DFT results

Zn₈Ag₂Ir in Immm; r2SCAN; width of the hyperbolic region: 0.00 eV; interband ε_2 averaged over 800–2500 nm: 33
La3Ni3Cu in Cmcm; r2SCAN; width of the hyperbolic region: 0.00 eV; interband ε_2 averaged over 800–2500 nm: 44
Mg3NbRh4 in I4/mmm; r2SCAN; width of the hyperbolic region: 0.00 eV; interband ε_2 averaged over 800–2500 nm: 40
Ga₇AuY₂ in P4mm; r2SCAN; width of the hyperbolic region: 0.00 eV; interband ε_2 averaged over 800–2500 nm: 62
In₃AgRh₂La₃ in P6̄2m; r2SCAN; width of the hyperbolic region: 0.00 eV; interband ε_2 averaged over 800–2500 nm: 32
Pd₂ZrSc in P4/mmm; r2SCAN; width of the hyperbolic region: 0.00 eV; interband ε_2 averaged over 800–2500 nm: 26
ZnRuLa₂ in Amm2; r2SCAN; width of the hyperbolic region: 0.00 eV; interband ε_2 averaged over 800–2500 nm: 38
SnGa₃Y₂ in Pmm2; r2SCAN; width of the hyperbolic region: 0.00 eV; interband ε_2 averaged over 800–2500 nm: 11
In₄AgMg₂Ca in R3̄m; r2SCAN; width of the hyperbolic region: 0.00 eV; interband ε_2 averaged over 800–2500 nm: 68
SrPtSi2 in Cmcm; r2SCAN; width of the hyperbolic region: 0.00 eV; interband ε_2 averaged over 800–2500 nm: 22
Au₅La₂Si₃ in Ibam; r2SCAN; width of the hyperbolic region: 0.00 eV; interband ε_2 averaged over 800–2500 nm: 35
Al₂Pd₃Eu in P6/mmm; r2SCAN; width of the hyperbolic region: 0.00 eV; interband ε_2 averaged over 800–2500 nm: 40
Zn₉Ag₂Sc₃ in Immm; r2SCAN; width of the hyperbolic region: 0.00 eV; interband ε_2 averaged over 800–2500 nm: 43
Ir₈ScLa₃ in R3m; r2SCAN; width of the hyperbolic region: 0.00 eV; interband ε_2 averaged over 800–2500 nm: 64
RhPd₂Te₂ in Ibam; r2SCAN; width of the hyperbolic region: 0.00 eV; interband ε_2 averaged over 800–2500 nm: 33
Au₂Ag₄Sr₃ in C2/m; r2SCAN; width of the hyperbolic region: 0.00 eV; interband ε_2 averaged over 800–2500 nm: 16